Simulation summary

CrRu3Ir12 (P4/mmm) by r²SCAN => mean Bader charge on chromium atoms 1.14 e, mean Bader charge on ruthenium atoms 0.37 e, mean Bader charge on iridium atoms -0.19 e
Zr3Fe8Al (P3m1) by r²SCAN => mean Bader charge on zirconium atoms 1.36 e, mean Bader charge on iron atoms -0.59 e, mean Bader charge on aluminum atoms 0.61 e
BaInBi2 (P4/nmm) by r2SCAN+rVV10 => mean Bader charge on barium atoms 1.24 e, mean Bader charge on indium atoms 0.05 e, mean Bader charge on bismuth atoms -0.64 e
barium tellurite (P2_1/c) by r2SCAN+rVV10 => mean Bader charge on barium atoms 1.63 e, mean Bader charge on tellurium atoms 2.25 e, mean Bader charge on oxygen atoms -1.29 e
Pt5ZnTe (P4/mmm) by r²SCAN => mean Bader charge on platinum atoms -0.29 e, mean Bader charge on zinc atoms 0.83 e, mean Bader charge on tellurium atoms 0.62 e
TmCoC2 (Amm2) by r²SCAN => mean Bader charge on thulium atoms 1.83 e, mean Bader charge on cobalt atoms 0.13 e, mean Bader charge on carbon atoms -0.98 e
Y3Ir2PtIn2Sn (Amm2) by r²SCAN => mean Bader charge on yttrium atoms 1.72 e, mean Bader charge on iridium atoms -1.93 e, mean Bader charge on platinum atoms -1.63 e, mean Bader charge on indium atoms 0.13 e, mean Bader charge on tin atoms 0.08 e
Y2Rh2Sb (Immm) by r²SCAN => mean Bader charge on yttrium atoms 1.67 e, mean Bader charge on rhodium atoms -1.33 e, mean Bader charge on antimony atoms -0.68 e
Sr8BiSb3I4 (R-3m) by r2SCAN+rVV10 => mean Bader charge on strontium atoms 1.44 e, mean Bader charge on bismuth atoms -1.96 e, mean Bader charge on antimony atoms -2.01 e, mean Bader charge on iodine atoms -0.88 e
Ca2Pt2AlSn3 (Cm) by r²SCAN => mean Bader charge on calcium atoms 1.38 e, mean Bader charge on platinum atoms -2.09 e, mean Bader charge on aluminum atoms 1.48 e, mean Bader charge on tin atoms -0.02 e
Sr5GaSi2 (I4/mcm) by r²SCAN => mean Bader charge on strontium atoms 1.23 e, mean Bader charge on gallium atoms -2.41 e, mean Bader charge on silicon atoms -1.86 e
Ni2AuZn4 (I4/mmm) by r²SCAN => mean Bader charge on nickel atoms -0.29 e, mean Bader charge on gold atoms -0.74 e, mean Bader charge on zinc atoms 0.33 e